First-principles data

wurtzite AlN with Sc on 8.33% of the cation sites, (0001) film at +3% biaxial strain, one quasi-random Al44Sc4N48 cell, uniform polarization reversal through the layered hexagonal structure
functional: r²SCAN+rVV10
spontaneous polarization (half the charge switched along c): 113.8 μC/cm²
mean travel of the anions relative to the cations: 1.024 Å
effective charge of an anion over its travel: -3.06 e

wurtzite GaN doped with 4.17% B on the cation sites, stress-free, one quasi-random Ga46B2N48 cell, uniform polarization reversal through the layered hexagonal structure
functional: r²SCAN+rVV10
spontaneous polarization (half the charge switched along c): 136.5 μC/cm²
mean travel of the anions relative to the cations: 1.267 Å
effective charge of an anion over its travel: -2.97 e

w-AlN with 8.33% B on the cation sublattice, ordered as complete columns parallel to c, stress-free, Al44B4N48 cell, uniform polarization reversal through the layered hexagonal structure
functional: r2SCAN
spontaneous polarization (half the charge switched along c): 138.2 μC/cm²

wurtzite GaN, (0001) film at +3% biaxial strain, uniform polarization reversal through the layered hexagonal structure
functional: r2SCAN
spontaneous polarization (half the charge switched along c): 122.9 μC/cm²

wurtzite AlN doped with 25% Sc on the cation sites, (0001) film at +3% biaxial strain, one quasi-random Al36Sc12N48 cell, uniform polarization reversal through the layered hexagonal structure
functional: r2SCAN
spontaneous polarization (half the charge switched along c): 97.8 μC/cm²

wurtzite Al<sub>0.67</sub>Sc<sub>0.33</sub>N doped with 8.33% Gd on the cation sites, stress-free, one quasi-random Al28Sc16Gd4N48 cell, uniform polarization reversal through the layered hexagonal structure
functional: LDA
spontaneous polarization (half the charge switched along c): 100.4 μC/cm²

wurtzite ZnO doped with 16.7% Mg on the cation sites, (0001) film at +3% biaxial strain, one quasi-random Zn40Mg8O48 cell, uniform polarization reversal through the layered hexagonal structure
functional: LDA
spontaneous polarization (half the charge switched along c): 72.6 μC/cm²

wurtzite GaN doped with 41.7% Sc on the cation sites, (0001) film at +2% biaxial strain, one quasi-random Ga28Sc20N48 cell, uniform polarization reversal through the layered hexagonal structure
functional: r2SCAN
spontaneous polarization (half the charge switched along c): 99.5 μC/cm²

wurtzite Al<sub>0.75</sub>Sc<sub>0.25</sub>N doped with 8.33% B on the cation sites, (0001) film at +2% biaxial strain, one quasi-random Al32Sc12B4N48 cell, uniform polarization reversal through the layered hexagonal structure
functional: r2SCAN
spontaneous polarization (half the charge switched along c): 110.7 μC/cm²

wurtzite GaN doped with 16.7% Sc on the cation sites, (0001) film at +3% biaxial strain, one quasi-random Ga40Sc8N48 cell, uniform polarization reversal through the layered hexagonal structure
functional: r2SCAN
spontaneous polarization (half the charge switched along c): 113.3 μC/cm²

wurtzite GaN doped with 16.7% Gd on the cation sites, (0001) film at +3% biaxial strain, one quasi-random Ga40Gd8N48 cell, uniform polarization reversal through the layered hexagonal structure
functional: r2SCAN
spontaneous polarization (half the charge switched along c): 108.0 μC/cm²

wurtzite AlN doped with 16.7% B on the cation sites, (0001) film at -1% biaxial strain, one quasi-random Al40B8N48 cell, uniform polarization reversal through the layered hexagonal structure
functional: LDA
spontaneous polarization (half the charge switched along c): 149.5 μC/cm²

wurtzite ZnO doped with 33.3% Mg on the cation sites, (0001) film at -1% biaxial strain, one quasi-random Zn32Mg16O48 cell, uniform polarization reversal through the layered hexagonal structure
functional: r²SCAN+rVV10
spontaneous polarization (half the charge switched along c): 87.0 μC/cm²
mean travel of the anions relative to the cations: 1.275 Å
effective charge of an anion over its travel: -1.98 e

wurtzite Al<sub>0.75</sub>Sc<sub>0.25</sub>N doped with 12.5% Gd on the cation sites, stress-free, one quasi-random Al30Sc12Gd6N48 cell, uniform polarization reversal through the layered hexagonal structure
functional: r²SCAN+rVV10
spontaneous polarization (half the charge switched along c): 104.9 μC/cm²
mean travel of the anions relative to the cations: 1.049 Å
effective charge of an anion over its travel: -3.02 e

wurtzite-type GaN with scandium on 50% of the cation sites, segregated to every second (0001) plane, stress-free, Ga24Sc24N48 cell, uniform polarization reversal through the layered hexagonal structure
functional: r²SCAN+rVV10
spontaneous polarization (half the charge switched along c): 107.6 μC/cm²
mean travel of the anions relative to the cations: 1.152 Å
effective charge of an anion over its travel: -2.98 e

wurtzite Al<sub>0.83</sub>Sc<sub>0.17</sub>N doped with 12.5% Gd on the cation sites, stress-free, one quasi-random Al34Sc8Gd6N48 cell, uniform polarization reversal through the layered hexagonal structure
functional: r2SCAN
spontaneous polarization (half the charge switched along c): 111.8 μC/cm²

Pca2₁ HfO<sub>2</sub>, (011) film at -3% biaxial strain, uniform polarization reversal with oxygen crossing the cation planes, through Pbcm
functional: LDA
remark: not checked against measurements
spontaneous polarization (half the charge switched along c): 66.0 μC/cm²

wurtzite GaN with Sc on 33.3% of the cation sites, (0001) film at +2% biaxial strain, one quasi-random Ga32Sc16N48 cell, uniform polarization reversal through the layered hexagonal structure
functional: r²SCAN+rVV10
spontaneous polarization (half the charge switched along c): 105.3 μC/cm²
mean travel of the anions relative to the cations: 1.049 Å
effective charge of an anion over its travel: -3.12 e

wurtzite ZnO with Mg on 50% of the cation sites, (0001) film at +1% biaxial strain, one quasi-random Zn24Mg24O48 cell, uniform polarization reversal through the layered hexagonal structure
functional: LDA
spontaneous polarization (half the charge switched along c): 77.6 μC/cm²

wurtzite AlN, (0001) film at +1% biaxial strain, uniform polarization reversal through the layered hexagonal structure
functional: r²SCAN+rVV10
spontaneous polarization (half the charge switched along c): 130.3 μC/cm²
mean travel of the anions relative to the cations: 1.143 Å
effective charge of an anion over its travel: -2.99 e

wurtzite GaN doped with 20.8% Sc on the cation sites, stress-free, one quasi-random Ga38Sc10N48 cell, uniform polarization reversal through the layered hexagonal structure
functional: PBEsol
spontaneous polarization (half the charge switched along c): 123.9 μC/cm²

wurtzite Al0.75Sc0.25N with Ga on 8.33% of the cation sites, (0001) film at +1% biaxial strain, one quasi-random Al32Sc12Ga4N48 cell, uniform polarization reversal through the layered hexagonal structure
functional: LDA
spontaneous polarization (half the charge switched along c): 111.6 μC/cm²

wurtzite Al<sub>0.75</sub>Sc<sub>0.25</sub>N doped with 8.33% Y on the cation sites, (0001) film at +2% biaxial strain, one quasi-random Al32Sc12Y4N48 cell, uniform polarization reversal through the layered hexagonal structure
functional: LDA
spontaneous polarization (half the charge switched along c): 92.1 μC/cm²

wurtzite Al<sub>0.67</sub>Sc<sub>0.33</sub>N doped with 16.7% Ga on the cation sites, (0001) film at +1% biaxial strain, one quasi-random Al24Sc16Ga8N48 cell, uniform polarization reversal through the layered hexagonal structure
functional: r2SCAN
spontaneous polarization (half the charge switched along c): 106.9 μC/cm²

wurtzite GaN doped with 45.8% Sc on the cation sites, stress-free, one quasi-random Ga26Sc22N48 cell, uniform polarization reversal through the layered hexagonal structure
functional: PBEsol
spontaneous polarization (half the charge switched along c): 107.8 μC/cm²

wurtzite AlN with Sc on 37.5% of the cation sites, stress-free, one quasi-random Al30Sc18N48 cell, uniform polarization reversal through the layered hexagonal structure
functional: PBEsol
spontaneous polarization (half the charge switched along c): 105.2 μC/cm²

wurtzite Al<sub>0.67</sub>Sc<sub>0.33</sub>N doped with 16.7% Y on the cation sites, stress-free, one quasi-random Al24Sc16Y8N48 cell, uniform polarization reversal through the layered hexagonal structure
functional: LDA
spontaneous polarization (half the charge switched along c): 84.2 μC/cm²

wurtzite GaN with Sc on 25% of the cation sites, stress-free, one quasi-random Ga36Sc12N48 cell, uniform polarization reversal through the layered hexagonal structure
functional: LDA
spontaneous polarization (half the charge switched along c): 123.7 μC/cm²

wurtzite Al0.67Sc0.33N with Y on 8.33% of the cation sites, (0001) film at -1% biaxial strain, one quasi-random Al28Sc16Y4N48 cell, uniform polarization reversal through the layered hexagonal structure
functional: LDA
spontaneous polarization (half the charge switched along c): 106.6 μC/cm²

wurtzite AlN with Y on 25% of the cation sites, with the dopants filling whole columns along c, stress-free, Al36Y12N48 cell, uniform polarization reversal through the layered hexagonal structure
functional: r²SCAN+rVV10
spontaneous polarization (half the charge switched along c): 112.4 μC/cm²
mean travel of the anions relative to the cations: 1.120 Å
effective charge of an anion over its travel: -2.99 e

wurtzite AlN with Y on 25% of the cation sites, stress-free, one quasi-random Al36Y12N48 cell, uniform polarization reversal through the layered hexagonal structure
functional: r2SCAN
spontaneous polarization (half the charge switched along c): 112.2 μC/cm²

wurtzite GaN doped with 8.33% Gd on the cation sites, stress-free, one quasi-random Ga44Gd4N48 cell, uniform polarization reversal through the layered hexagonal structure
functional: PBEsol
spontaneous polarization (half the charge switched along c): 126.9 μC/cm²